DFT results

formula, symmetry, case, theory, remark, result
α-cristobalite SiO2(101) surface with 4.9 single silanol groups per nm², -, "O atom (in C4H12NO3Si; bonded to O and Si) of the adsorbed product of the step O-SiMe2(NMe2)* + O3 → O-SiMe(NMe2)(OOOMe)* (earlier: SiMe2(NMe2)2 binds at O-H and loses NMe2 as HNMe2), surface coverage 0.61 nm⁻²", r2SCAN on r2SCAN+rVV10 geometries, "the product may have lower forms; less sure, as electrons probably drifted into a level that the hole pulls down", "final-state partial charge on O from Bader analysis, including the charge of the core hole -0.52 e; number of electrons gained by the adsorbate on core-hole formation from Bader analysis, which overestimates the charge transfer 0.09"
monoclinic zirconium dioxide, -, "zirconium-site gallium adjacent to zirconium-site niobium (Ga_Zr–Nb_Zr), charge state 0", r2SCAN, -, "q_Bader(O) for one atom 1.0 Å from the defect center -1.25 e; q_Bader(O) for one atom 1.6 Å from the defect center -1.24 e; net Bader charge of one oxygen atom located 2.5 Å from the center of the defect, for the lower-valued of 2 kinds of site there -1.34 e; q_Bader(O) for one atom 2.5 Å from the defect center (higher of 2 distinct values at this distance) -1.23 e; q_Bader(O) for one atom 2.7 Å from the defect center -1.35 e; q_Bader(O) for one atom 2.9 Å from the defect center -1.34 e"
baddeleyite-type hafnia, -, "hafnium-site strontium adjacent to an interstitial lithium atom (Sr_Hf–Li_i), charge state -1", r2SCAN, -, q_Bader(O) for one atom 0.5 Å from the defect center -1.39 e; q_Bader(Hf) for one atom 2.0 Å from the defect center 2.60 e; q_Bader(Hf) for one atom 2.3 Å from the defect center 2.63 e; q_Bader(O) for one atom 2.5 Å from the defect center -1.34 e; q_Bader(O) for one atom 2.6 Å from the defect center -1.34 e; q_Bader(O) for one atom 2.8 Å from the defect center -1.33 e
alpha-aluminum oxide, "R-3c, No. 167", "aluminum-site lanthanum adjacent to a vacancy on the oxygen sublattice (La_Al–V_O), charge +2, atom: O with 5 Al at 1.90 to 2.21 Å, 2.0 Å from the defect", r2SCAN, -, QTAIM atomic charge of O in the ground state -1.70 e; Δq_Bader(O) relative to the pristine bulk -0.03 e